HCl on Si(100)(2×1) with a single NH2 and a single H on each dimer, the NH2 groups aligned on one side of the row, coverage 0.85 per nm², reacted: split into Cl (unbound) and H (on N), 1 Cl-H bond opened / ωB97M-V//r2SCAN+rVV10 (remark: not checked against measurements; other products may be lower) / reactive adsorption energy from the gas (negative if exothermic): -0.90 eV
SiH3(NMe2) adsorbed on fluorinated monoclinic HfO2(001), with 7.6 bridging F per nm², coverage 0.95 per nm², reacted: split into SiC2H8N (on Hf and O) and H (on Hf), 1 Si-H bond opened / r2SCAN+rVV10 (remark: not checked against measurements; one of several forms of this termination; the surface is metastable, as it has a lower form; other products may be lower) / reactive adsorption energy from the gas (negative if exothermic): -1.36 eV
H2S adsorbed on hydroxylated monoclinic ZrO2(-111), with 4.5 bridging OH per nm², coverage 0.75 per nm², reacted: split into SH (on Zr) and H (on O), 1 S-H bond opened / ωB97M-V//r2SCAN+rVV10 (remark: not checked against measurements; other products may be lower) / reactive adsorption energy from the gas (negative if exothermic): -1.20 eV
HNEtMe adsorbed on α-quartz SiO2(0001) with 9.7 geminal silanols per nm², coverage 0.70 per nm², reacted: C3H10N (with H from the surface, unbound) / ωB97M-V//r2SCAN+rVV10 (remark: the same calculation in r2SCAN+rVV10 missed its lab check; other products may be lower) / reactive adsorption energy from the gas (negative if exothermic): -0.76 eV
hexafluorobutadiene adsorbed on hydroxylated bixbyite Y2O3(111), with 3.1 bridging OH per nm², coverage 0.52 per nm², reacted: split into C4F5 (on O and Y) and F (on Y), 1 C-F bond opened / HSE06-D3//r2SCAN+rVV10 (remark: not checked against measurements; other products may be lower) / reactive adsorption energy from the gas (negative if exothermic): -3.92 eV
Hf(NEt2)4 adsorbed on TiN(111), with a full layer of O in the places of the next N, and H on one O in three, coverage 0.62 per nm², reacted: HfC16H42N4 (with H2 from the surface, on O) / vdW-DF2 (remark: not checked against measurements; an idealized termination; other products may be lower) / reactive adsorption energy from the gas (negative if exothermic): -2.15 eV
HfCp2Me2 adsorbed on bare Mo(110), coverage 0.89 per nm², reacted: split into HfC11H13 (on Mo) and CH3 (on Mo), 1 Hf-C and 1 C-H bonds opened and 1 Hf-H bond formed / r2SCAN+rVV10 (remark: this method missed its lab check; other products may be lower) / reactive adsorption energy from the gas (negative if exothermic): -3.74 eV
NH adsorbed on amorphous Al2O3 with 7.2 OH per nm², coverage 0.90 per nm², reacted: NH2 (with H from the surface, on O) / r2SCAN+rVV10 (remark: not checked against measurements; one small patch, and a learned potential made the glass; the surface is metastable, as it has a lower form; other products may be lower) / reactive adsorption energy from the gas (negative if exothermic): -2.12 eV
Ni(CO)4/NiAl(110), clean surface, coverage 1.08 per nm², reacted: split into NiC3O3 (on Al and Ni) and CO (on Ni), 1 Ni-C bond opened / vdW-DF2 (remark: the same calculation in r2SCAN+rVV10 missed its lab check; other products may be lower) / reactive adsorption energy from the gas (negative if exothermic): -0.82 eV
acetylacetone (enol) adsorbed on bare cubic TaN(100), distorted, coverage 0.65 per nm², reacted: split into C5H7O (on Ta) and OH (on Ta), 1 C-O bond opened / rev-vdW-DF2 (remark: the same calculation in r2SCAN+rVV10 missed its lab check; the thin slab distorts; the surface is metastable, as it has a lower form; other products may be lower) / reactive adsorption energy from the gas (negative if exothermic): -3.55 eV
SiH2Cl2 on clean β-Mo2N(001), coverage 0.69 per nm², reacted: split into SiH (on Mo), H (on Mo) and 2 × Cl (on Mo), 1 Si-H and 2 Si-Cl bonds opened / rev-vdW-DF2 (remark: the same calculation in r2SCAN+rVV10 missed its lab check; the surface is metastable, as it has a lower form; other products may be lower) / reactive adsorption energy from the gas (negative if exothermic): -4.03 eV
O3 adsorbed on Si0.5Ge0.5(100), with OH on each dimer's Si and H on its Ge, on alternate sides of the row, coverage 0.82 per nm², reacted: split into 3 × O (on Si), 2 O-O bonds opened / rev-vdW-DF2//r2SCAN+rVV10 (remark: not checked against measurements; one random arrangement of the alloy; other products may be lower) / reactive adsorption energy from the gas (negative if exothermic): -11.62 eV